r²SCAN+rVV10 gives GaBF4 (I-42m) a mean atomic volume of 14.8 Å³ per atom.